First-principles data

Q: What does PBE+D3(BJ) give for a sheet of BaSnF4 (P4/nmm) (2 layers)?
A: The E_vac − E_VBM is 5.56 eV.

Task: estimate the PET-OMat-S (machine-learned potential) result for a freestanding sheet of monoclinic Ta1 Te8 Zr3 (P2/m) (1L) (remark: doubtful: it includes the strain energy of another functional's geometry).
Answer: formation enthalpy -0.74 eV/atom

Task: estimate the r2SCAN+rVV10 result for a neutral S-site vacancy (site 2 of 3) in trigonal ordered ZnS0.75Se0.25 (P3m1) (32-atom supercell, referenced to the pure elements).
Answer: formation energy 4.29 eV

Q: What does LDA give for a (100)-oriented film of Al3 Zr1 (thickness: approx. 8 Å)?
A: The work function φ is 4.37 eV.

Task: estimate the PBEsol result for Ruddlesden-Popper Ba2PbO4 (001) (thickness t = 6.6 Å).
Answer: surface energy per unit area 0.61 J m⁻²

Q: What does PBE give for tetragonal Hg1 Na2 O2 (110) (I4/mmm) (thickness t = 9.8 Å)?
A: The electron affinity χ is 3.00 eV.

Task: estimate the PET-OMAD-S (machine-learned potential) result for trigonal C1 Ge1 Si1 Sn1 (11-20) (P3m1) (thickness t = 5.6 Å).
Answer: surface energy per unit area 1.07 J m⁻²

Q: What does PBE+D3(BJ) give for a freestanding sheet of monoclinic ordered Sb2S0.5SeTe1.5 (Cm) (1L) (remark: doubtful)?
A: The E_vac − E_VBM is 5.16 eV.

Q: What does SCAN give for monoclinic ordered Na0.75Li0.25NbO3 (C2)?
A: The computed Eg is 4.13 eV.

Task: estimate the PBE result for orthorhombic Nb1 P1 S1 (Immm).
Answer: electronic DOS in a window of about ±0.2 eV centered on the Fermi energy 0.588 states/eV per atom

Task: estimate the PBEsol result for B20 MnSi (001) (thickness t = 6.7 Å).
Answer: magnetization M 0.85 μB/atom

Q: What does r²SCAN give for hexagonal Hf1 Re2 (P63/mmc)?
A: The electronic DOS in a window of about ±0.4 eV centered on the Fermi energy is 0.776 states/eV per atom.